First-principles data

We ran r2SCAN meta-GGA on melt-quenched amorphous ITO (In:Sn = 65:35) (remark: a learned potential made the glass) and found that its DC dielectric constant is 15.1. We ran r²SCAN+D3 on melt-quenched amorphous Te-Si-Sb (13 at.% Si and 11 at.% Sb, balance Te) (remark: a learned potential made the glass) and found that its energy of formation (E_form) is 0.0358 eV atom⁻¹.